Computed values

| Formula | Symmetry | Case | Theory | Remark | Substitution energy [eV] |
|---|---|---|---|---|---|
| La5Pd2Al | Fmmm | Sn substituting for Al, 1 in 4 | MS-B86bl | doubtful: it includes the strain energy of another functional's geometry | -1.31 |